Computed values

gas-phase dissociative ionization e⁻ + SnMe2(SiH3) → SnMe2 + SiH3⁺ + 2 e⁻ | PBE0-D3(BJ)//ωB97X-D3(BJ) (remark: not checked against measurements) | thermodynamic threshold energy at 0 K: 9.92 eV
dissociative electron capture by gaseous AlF₂Br to give AlFBr + F⁻ | CCSD(T)//ωB97X-D3(BJ) (remark: not checked against measurements) | thermodynamic threshold energy at 0 K: 3.31 eV
gas-phase DEA channel Ge(SH)₃ + e⁻ → Ge(SH)₂ + SH⁻ | CCSD(T)//ωB97X-D3(BJ) (remark: not checked against measurements) | thermodynamic threshold energy at 0 K: -0.96 eV
the gas-phase dissociative ionization e⁻ + GeCl3(StBu) → GeCl3⁺ + StBu + 2 e⁻ | PBE0-D3(BJ)//ωB97X-D3(BJ) (remark: not checked against measurements) | thermodynamic threshold energy at 0 K: 11.56 eV
dissociative (e,2e) reaction of gas-phase CH₂FCH₂ leading to atomic H and rearranged CH₂FCH⁺, parent molecule: 2-fluoroethyl radical | ωB97M-V//ωB97X-D3(BJ) (remark: not checked against measurements) | thermodynamic threshold energy at 0 K: 11.45 eV
dissociative (e,2e) reaction of gas-phase SiFClBrI leading to neutral SiClBrI and the F⁺ ion | ωB97M-V//ωB97X-D3(BJ) (remark: not checked against measurements) | thermodynamic threshold energy at 0 K: 23.84 eV
gas-phase dissociative electron attachment e⁻ + Se(NH2)(OiPr) → Se(NH2) + OiPr⁻ | PBE0-D3(BJ)//ωB97X-D3(BJ) (remark: not checked against measurements) | thermodynamic threshold energy at 0 K: 0.54 eV
gas-phase dissociative electron attachment e⁻ + MoO2EtCl → MoO2Cl⁻ + C2H5 | B2GP-PLYP-D3(BJ)//ωB97X-D3(BJ) (remark: not checked against measurements; a ground state's spin is unsure) | thermodynamic threshold energy at 0 K: 0.68 eV